Simulation summary

Compound  Space group  Theory  Remark  Result
MgAl2SiP4  I-42m  r²SCAN  -  density 2.31 g cm⁻³; ΔE vs. competing phases 8 meV atom⁻¹; cohesive energy (E_coh) 4.02 eV/atom
(100) Na3Ba2Th3F18 surface  Im-3m  r2SCAN+rVV10  may be polar  surface energy σ 0.75 J/m^2